Simulation summary

We ran DFT-PBEsol on Au7Cu [C2/m, monoclinic] and found that its minimum first-shell coordination distance d_min of Au is 2.764 Å and its longest Au bond length in the first coordination shell is 2.919 Å. We ran DFT-PBE on AuIn2Sb2 [P-3m1, trigonal] (at 1 GPa) and found that its minimum first-shell coordination distance d_min of Au is 2.848 Å and its longest Au bond length in the first coordination shell is 2.867 Å.